1. CuCoRhIr (P3m1), (112̄0) face, 6.6 Å slab: DFT (PBEsol) mean distance to the closest neighbouring atom 2.469 Å, extent of the slab's atomic coordinates along the surface normal 5.141 Å, separation of the closest pair of atoms 2.406 Å
2. KNaRu2O6 (C2/c), (001) surface, 13.7 Å film: DFT (PBEsol) (remark: not the ground state) mean distance to the closest neighbouring atom 1.923 Å, extent of the slab's atomic coordinates along the surface normal 12.48 Å, separation of the closest pair of atoms 1.723 Å
3. Al₅Y₄La (P4/mmm), (110) face, 10.2 Å slab: DFT (r2SCAN) mean distance to the closest neighbouring atom 3.102 Å, extent of the slab's atomic coordinates along the surface normal 8.432 Å, separation of the closest pair of atoms 3.048 Å
4. iron diindium tetrasulfide (I4̄2m), (101) face, 4.9 Å slab: DFT (PBEsol) mean distance to the closest neighbouring atom 2.329 Å, extent of the slab's atomic coordinates along the surface normal 3.459 Å, separation of the closest pair of atoms 2.284 Å
5. AcNaTe₂ (R3̄m), (112̄0) face, 4.7 Å slab: hybrid DFT (HSE06) mean distance to the closest neighbouring atom 3.083 Å, extent of the slab's atomic coordinates along the surface normal 2.638 Å, separation of the closest pair of atoms 3.065 Å
6. L10 PtV, (110) face, 5.7 Å slab: DFT (r2SCAN) mean distance to the closest neighbouring atom 2.630 Å, extent of the slab's atomic coordinates along the surface normal 3.718 Å, separation of the closest pair of atoms 2.608 Å
7. ULaAs₂ (P4/mmm), (110) face, 11.8 Å slab: DFT (PBEsol) mean distance to the closest neighbouring atom 2.888 Å, extent of the slab's atomic coordinates along the surface normal 9.141 Å, separation of the closest pair of atoms 2.793 Å
8. Zn2InSb2 (P-3m1), (11-20) surface, 8.6 Å film: DFT (r2SCAN) mean distance to the closest neighbouring atom 2.738 Å, extent of the slab's atomic coordinates along the surface normal 7.311 Å, separation of the closest pair of atoms 2.581 Å